Calculated properties

DFT (PBEsol) predicts that Zn7S3Se4 in Imm2 (+1% biaxial strain in the (001) plane) has a conduction-band effective mass of 0.12 m_e. rev-vdW-DF2 gives trigonal ordered HfSnS$_{0.5}$Se$_{3.5}$ in P3m1 a conduction-band effective mass of 0.42 m_e. rVV10 gives triclinic C$_{28}$H$_{14}$S$_2$ in P$\bar{1}$ (remark: doubtful: the cell isn't fully relaxed) a conduction-band effective mass of 5.97 m_e. DFT (r2SCAN) gives monoclinic C$_9$H$_9$ClO$_3$ in P2$_1$ (at 1 GPa) (remark: doubtful) a conduction-band effective mass of 5.80 m_e. vdW-DF-cx predicts that monoclinic Cl$_6$InY in C2/c has a conduction-band effective mass of 1.08 m_e. DFT (PBEsol) predicts that AlBi2ClS4 in C2/m, No. 12 has a conduction-band effective mass of 0.35 m_e. rMS-RPBEl predicts that tetragonal Bi$_2$MoO$_6$ in I$\bar{4}$2m has a conduction-band effective mass of 0.73 m_e. hybrid DFT (HSE06) predicts that Mg3MoN4 in Pmn21 (+1.5% biaxial strain in the (010) plane) has a conduction-band effective mass of 2.23 m_e. DFT (r2SCAN) predicts that B-V2O5 in C2/c (remark: doubtful) has a conduction-band effective mass of 1.30 m_e. WC gives cubic C$_2$N$_4$Si in Pn$\bar{3}$m (+3% isotropic strain within the (001) plane) a conduction-band effective mass of 0.76 m_e. HSE06+D3 predicts that orthorhombic BrI in Cmcm (-2% isotropic strain within the (001) plane) has a conduction-band effective mass of 0.75 m_e. hybrid DFT (HSE06) predicts that monoclinic B$_2$Ge$_2$H$_{12}$N$_2$ in P2$_1$/c has a conduction-band effective mass of 0.70 m_e.